Calculated properties

When YTaSe3S3 (Pm) is calculated with SevenNet-0 (machine-learned potential) (remark: doubtful: it includes the strain energy of another functional's geometry), the mixing enthalpy with respect to Pm YTaS₆ and Pm YTaSe₆ is 21.85 meV atom⁻¹.
When YTaSe₂S₄ (Pm, no. 6) is calculated with SevenNet-0 (machine-learned potential) (remark: doubtful: it includes the strain energy of another functional's geometry), the mixing enthalpy with respect to Pm YTaS₆ and Pm YTaSe₆ is 9.101 meV atom⁻¹.